DFT results

gas-phase reaction Ba(NMe2)2 → Ba(NMe2) + NMe2
functional: PBE0-D3(BJ)
Ba-N bond distance to the departing ligand in the reactant complex: 2.384 Å
total Mayer-Wiberg bond order to the leaving ligand: 0.36
relaxed force constant of the breaking bond: 143 N/m
sum of Bader atomic charges over the leaving ligand in the reactant: -0.74 e
electronic bond dissociation energy without fragment relaxation: 255 kJ/mol